{"formula": "amorphous SiO2 network averaging 1/6 OH group per Si atom (model stoichiometry Si36O75H6)", "case": "reaction Si-OH + HF → Si-F + H2O of one molecule with one Si-OH bond, at one 1.61 Å bond picked as typical, with the attacked Si bonded to 4 O, and the leaving O to 1 H and 1 Si at an angle of 119° to the bond, at the transition state", "xc": "r2SCAN+rVV10", "remark": "the glass is a bond-switching model; a higher saddle may lie on the way", "Bader charge on the attacked Si atom [e]": 3.26, "Bader charge q(O) of the leaving atom [e]": -1.41, "Bader charge q of the F from the incoming molecule [e]": -0.79, "Bader charge on the transferred H atom [e]": 0.68}
{"formula": "unsupported (011) nanosheet comprising 8 cationic layers of orthorhombic Pca21-Hf0.5Zr0.5O2", "case": "polar axis c, Hf and Zr in alternate planes, with 1 × (Cl⁻ added on the positive face and H⁺ added on the negative face) per 37 Å² cell", "xc": "HSE06 on r2SCAN+rVV10 geometries", "remark": "not checked against measurements", "specific surface energy (mean of both faces, relative to the crystal and free HCl at 0 K) [J/m²]": 0.99, "energy with respect to the bulk monoclinic (P21/c) phase and isolated HCl at 0 K [meV per cation]": 356.5, "E_rel of the parent crystal (reference: bulk monoclinic P21/c) [meV per cation]": 66.5}
{"formula": "RuCp2 adsorbed on amorphous Si2N2O with 1.7 NH2, 3.4 OH and 3.4 NH per nm²", "case": "coverage 0.85 per nm², intact", "xc": "HSE06-D3//r2SCAN+rVV10", "remark": "not checked against measurements; one small patch, and a learned potential made the glass; the surface is metastable, as it has a lower form", "adsorption energy (negative if bound) [eV]": -0.83}
{"formula": "NiSi2", "case": "(553) surface, fluorite structure, unreconstructed, terrace ending in a whole Si-Ni-Si layer, vicinal to (111), second lowest-energy edge termination in PBEsol at midway chemical potentials, whose least coordinated atom is Ni with 4 neighbours, with 1 fewer Si atom per period than the crystal and its terraces would have", "xc": "r2SCAN+rVV10 on rescaled PBEsol geometries", "remark": "not checked against measurements", "specific surface energy (chemical potentials midway between the pure elements' limits) [J/m²]": 1.54}
{"formula": "H interstitial in amorphous Ga-Zn-O (Ga:Zn = 5:1)", "case": "charge +1, as a hydroxyl whose O is bonded to Ga at 1.90 Å, Ga at 2.04 Å, with the next O 1.88 Å from H", "xc": "r2SCAN", "remark": "a learned potential made the glass; this method's wavenumbers just missed their lab check", "harmonic wavenumber of the O–H stretching mode [1/cm]": 3408, "O–H distance [Å]": 0.982, "Bader charge on H [e]": 0.60}
{"formula": "m-hafnia", "case": "Ca_Hf–N_O, charge 0, at a 3-fold site of O, C1 symmetry", "xc": "RPBE at r2SCAN's lattice", "nitrogen–oxygen bond distance in the defect center [Å]": 1.390}
{"formula": "IGZO", "sg": "P2/m, #10", "case": "Li_Zn center, Ga and Zn ordered in rows, charge +1, spin 1, about C1 symmetry, nucleus: O with 1 Li at 1.95 Å and 3 In at 2.14 to 2.16 Å, 2.83 Å from the atom with the most spin", "xc": "r2SCAN on HSE06 geometries", "nuclear quadrupole coupling constant of ¹⁷O [MHz]": 1.61, "net spin within the atom's Voronoi cell [electrons]": 0.114}
{"formula": "alpha-Al2O3", "sg": "R-3c", "case": "vacancy of Al, charge -2, spin 1/2, about C1 symmetry, nucleus: Al with 6 O at 1.84 to 1.99 Å, 1.99 Å from the atom with the most spin", "xc": "HSE06", "remark": "the isotropic part lacks core polarization", "²⁷Al principal hyperfine constant A_ii (smallest in magnitude) [MHz]": -10.1, "intermediate-magnitude principal value of the ²⁷Al hyperfine tensor [MHz]": -12.9, "largest-magnitude principal value of the ²⁷Al hyperfine tensor [MHz]": -13.1}
{"formula": "Gd-doped polar orthorhombic ZrO2 (Pca2₁) with Gd on 6.25% of cation sites and charge-compensating vacancies on 1.56% of O sites", "case": "clamped to the polar phase's (111) plane at +1% biaxial strain, in its own lowest orientation, one quasi-random Zr30Gd2O63 cell", "xc": "r2SCAN+rVV10", "average AIM (Bader) charge of Gd [e]": 2.22, "average AIM (Bader) charge of Zr [e]": 2.69, "average AIM (Bader) charge of O [e]": -1.35}
{"formula": "F/GaN(10-10) with 2.0 F atoms nm⁻² adsorbed on the originally clean surface", "case": "reaction F(g) → F(surface), 0.99 nm² cell", "xc": "HSE06//r2SCAN+rVV10", "remark": "not checked against measurements", "mean reaction energy between zero coverage and this coverage [eV]": -3.66}
{"formula": "amorphous phase of In-Ga-Zn-O with 5:1:6 cation stoichiometry", "case": "O atom (bonded to 2 In and 2 Zn; 3.22 Å from the defect) at interstitial H (charge -1; as a hydroxyl; nearest metals Zn at 2.5 Å, In at 2.6 Å, In at 2.6 Å, Ga at 2.7 Å and Zn at 2.9 Å)", "xc": "HSE06 on r2SCAN geometries", "remark": "such values missed their lab check; a learned potential made the glass; it may ionize in a larger cell; metals trap two of the electrons, and in HSE06 such forms are almost never as stable as charge +1", "¹⁷O quadrupole coupling C_Q (eQV_zz/h) [MHz]": -3.86}
{"formula": "hydroxyl-covered monoclinic ZrO2(-111) with a bridging OH density of 4.5 × 10¹⁴ cm⁻²", "case": "surface Zr atom (bonded to 6 O, and to Cl of the adsorbate; 1.7 Å below the adsorbate-free surface's top heavy atom) beside reacted HCl (split into Cl (on Zr) and H (on O)), coverage 0.75 per nm²", "xc": "HSE06 ΔSCF on r2SCAN+rVV10 geometries", "remark": "its lab check passed, but had no case like this; its calibration, in a metal, may not carry over; other products may be lower; less sure for a transition metal in a compound", "Zr 3d5/2 binding energy (referenced to the vacuum level of the adsorbate-free surface, calibrated to one measured line) [eV]": 186.25}
{"formula": "Al(CH3)BrCl* → AlBrCl* + CH3* on the Al-terminated γ-TiAl (110) surface", "xc": "r2SCAN+rVV10//rev-vdW-DF2", "remark": "this method puts whole depositions too far uphill; the slab's lower magnetic state isn't used", "energy of reaction with all species adsorbed separately [eV]": 0.34}
{"formula": "gas-phase reaction Ta(NtBu)(NMe2)3 → Ta(NtBu)(NMe2)2 + NMe2", "xc": "a collision-limit estimate on ωB97M(2)//PBE0-D3(BJ)", "remark": "not checked against measurements", "log10 of the upper limit to the high-pressure-limit rate constant (s⁻¹) at 200 °C": -22.1, "log10 of the upper limit to the high-pressure-limit rate constant (s⁻¹) at 300 °C": -14.6, "log10 of the upper limit to the high-pressure-limit rate constant (s⁻¹) at 400 °C": -9.4}
{"formula": "scission of surface-bound Ti(NH2)Br3 into surface-bound TiBr3 and NH2 on the N/Ti termination of TiN(100)", "xc": "harmonic transition-state theory on r2SCAN+rVV10//rev-vdW-DF2", "remark": "the same calculation in rev-vdW-DF2 missed its lab check on barriers", "log10(k_f/s⁻¹) at 200 °C": -4.4, "log10(k_f/s⁻¹) at 300 °C": -1.2, "log10(k_f/s⁻¹) at 400 °C": 1.0, "log10 of the reverse rate constant in s⁻¹ at 300 °C, per site at unit coverages": 10.6}
{"formula": "(101) surface of α-cristobalite SiO2 with a single-silanol density of 4.9 nm⁻²", "case": "etch step (*O)3GeF + HCl(g) → (*O)2GeClF + *OH (HCl breaking the Ge-O back bond; Ge in place of the reacting Si atom), 1.63 nm² cell", "xc": "r2SCAN+rVV10", "remark": "not checked against measurements", "adsorption energy ΔE_ads of the unreacted species (more negative = more strongly bound) [eV]": -0.30, "reaction energy from separated reactants to product [eV]": -0.01, "ΔE_r for the best of the sites examined (separated reactants to product) [eV]": -0.42}
{"formula": "WRh3", "sg": "P63/mmc, #194", "case": "(10-10) top surface, current along [0001], single crystal with fully diffuse surfaces", "xc": "r2SCAN + a Boltzmann size-effect model", "remark": "not checked against measurements; its bulk resistivity comes from a calculation that missed its lab check", "electrical resistivity as a 5 nm thin film at 295 K [μΩ·cm]": 23.6, "electrical resistivity as a 10 nm thin film at 295 K [μΩ·cm]": 21.4, "electrical resistivity as a 20 nm thin film at 295 K [μΩ·cm]": 20.1}
{"formula": "gas-phase dissociative ionization e⁻ + AlH(nBu) → AlH + nBu⁺ (rearranged) + 2 e⁻", "xc": "r2SCAN-D4//ωB97X-D3(BJ)", "remark": "not checked against measurements", "thermochemical onset at 0 K [eV]": 9.01}
{"formula": "fragmentation of a free SeI molecule into atomic selenium and the I⁻ anion upon electron capture", "xc": "B2GP-PLYP-D3(BJ)//ωB97X-D3(BJ)", "remark": "not checked against measurements", "thermochemical onset at 0 K [eV]": -0.98}
{"formula": "Si–N bond cleavage by aqueous H2F3⁻ in the silicon nitride cluster model Si(NH2)2(OH)-NHSiH3", "case": "3 further explicit waters, etchant at 1 mol/L, associative path", "xc": "PBE0-D3(BJ)/SMD//B3LYP-D4", "remark": "this method missed its lab check; probably overstates the barrier, as another protonated group would leave first; ωB97M-V's Si-N barriers are far below those from measured etch rates", "ΔG‡ at 25 °C (maximum rise in G from the reactants or any prior minimum) [kJ mol⁻¹]": 46.0, "decadic logarithm of the Eyring–Polanyi rate per bond in s⁻¹ at 25 °C with etchant at 1 mol dm⁻³": 4.7}
{"formula": "gas-phase electron-impact dissociative ionization e + FeOCl2 → FeCl2⁺ + O + 2e", "xc": "ωB97M-V//ωB97X-D3(BJ)", "remark": "not checked against measurements; the double hybrid and the other functionals disagree", "thermochemical onset at 0 K [eV]": 12.18}
{"formula": "TaF(NH2)⁻ formation by electron attachment to gas-phase TaF2(NH2) with loss of a neutral fluorine atom", "xc": "CCSD(T)//ωB97X-D3(BJ)", "remark": "not checked against measurements; a ground state's spin is unsure", "thermochemical onset at 0 K [eV]": 5.76}
{"formula": "the gas-phase ion-pair formation e⁻ + Mo(O2CH)2 → Mo(O2CH)⁺ + O2CH⁻ + e⁻", "xc": "B2GP-PLYP-D3(BJ)//ωB97X-D3(BJ)", "remark": "not checked against measurements", "thermochemical onset at 0 K [eV]": 8.76}
{"formula": "polar orthorhombic (Pca21) ZrO2 with Sc on 6.25% of the cation sites and compensating vacancies on 1.56% of the O sites", "case": "(001) film at +1% biaxial strain, one quasi-random Zr30Sc2O63 cell", "xc": "r2SCAN+rVV10", "crystallographic density [g/cm^3]": 5.790, "effective polar-mode frequency [1/cm]": 295}
{"formula": "gaseous AlCl2(hfac)", "case": "name: dichloro(hexafluoroacetylacetonato)aluminium", "xc": "ωB97M-V without VV10//ωB97X-D3(BJ)", "dipole moment μ [D]": 3.88}
{"formula": "an isolated pair of neutral K and Kr atoms", "case": "lowest electronic state found", "xc": "scalar-relativistic r2SCAN", "energy gap between the two lowest electronic configurations found at 0.45 Å [eV]": 0.88, "energy gap between the two lowest electronic configurations found at 0.6 Å [eV]": 0.22, "energy gap between the two lowest electronic configurations found at 0.9 Å [eV]": 0.33, "energy gap between the two lowest electronic configurations found at 1 Å [eV]": 0.89, "energy gap between the two lowest electronic configurations found at 1.1 Å [eV]": 0.39, "energy gap between the two lowest electronic configurations found at 1.2 Å [eV]": 0.24}
{"formula": "amorphous SiBCN containing 8 atomic percent hydrogen (modeled as Si28B24N54C8H10)", "case": "reaction B-N + NH3 → B-NH2 + H-N of one molecule with one B-N bond, at one 1.45 Å bond picked as typical, with the attacked B bonded to 2 N and 1 C, and the leaving N to 1 B and 2 Si at angles of 104° and 116° to the bond", "xc": "PBE0-D3(BJ) on r2SCAN+rVV10 geometries", "remark": "the glass is a bond-switching model; this glass's gap and easiest reactions may be those of defects", "calculated gamma-point energy gap of the simulation cell before exposure to the molecule [eV]": 4.09, "calculated zone-center band gap of the supercell with the intact molecule next to the reaction site [eV]": 3.99}
{"formula": "the aqueous cleavage of the Ga-N bond of Ga(OH)2(H2O)-NHGa(OH)2(H2O) (a cluster model of GaN) by H3PO4", "case": "3 further explicit waters, etchant at 1 mol/L, a path on which the metal first binds the new group", "xc": "PBE0-D3(BJ)/SMD//B3LYP-D4", "remark": "this method missed its lab check; the metal has fewer neighbors than in many solids, so may react far more easily than its film; the metal may hold too few waters; ωB97M-V's barriers on metals are below measured ones; forms with a further bridge, which can be much lower, were left out", "ΔG‡ at 25 °C (maximum rise in G from the reactants or any prior minimum) [kJ mol⁻¹]": 65.9, "decadic logarithm of the Eyring–Polanyi rate per bond in s⁻¹ at 25 °C with etchant at 1 mol dm⁻³": 1.3}
{"formula": "reaction in water with reactants CH3COOH and Ge(OH)3(OSiH3) and products Ge(OH)3(OC(O)(CH3)) and SiH3(OH)", "case": "undissociated molecules at 1 mol/L in pure water, no explicit solvent", "xc": "PBE0-D3(BJ)/SMD//B3LYP-D4", "remark": "checked against only a few measurements", "ΔG of reaction (25 °C) [kJ mol⁻¹]": 13.7}
{"formula": "a 4-layer stack of MoSe2 in AbA BcB CbC BcB stacking", "case": "sites lettered from the bottom, anions in capitals", "xc": "HSE06 on r2SCAN+rVV10 geometries", "remark": "not checked against measurements", "calculated E_g [eV]": 1.54}
{"formula": "InAl7N8", "sg": "Cm, #8", "case": "Ni_i center, an ordered alloy, with chemical potentials relative to the elements of -0.6 eV for Ni", "xc": "r2SCAN with HSE06 band edges", "remark": "a lower state may be missing; not checked against measurements", "defect formation energy of the +2 charge state for E_F at the valence band edge [eV]": 0.56, "defect formation energy of the +1 charge state for E_F at the valence band edge [eV]": 2.48, "defect formation energy of the 0 charge state for E_F at the valence band edge [eV]": 5.14, "defect formation energy of the -1 charge state for E_F at the valence band edge [eV]": 10.08, "defect formation energy of the -2 charge state for E_F at the valence band edge [eV]": 14.94, "midgap formation energy [eV]": 4.74}
{"formula": "CoSi", "sg": "P213", "case": "Mg on Co's site", "xc": "PBEsol", "remark": "not checked against measurements; may not be converged with the cell's size", "formation energy relative to the most stable Mg site in the extreme Co-rich limit, where a native defect has zero formation energy [eV]": 3.26, "formation energy relative to the most stable Mg site in the extreme Si-rich limit, where a native defect has zero formation energy [eV]": 0.00, "formation energy above that of the most favorable Mg site, for chemical potentials at the middle of their allowed range [eV]": 1.23}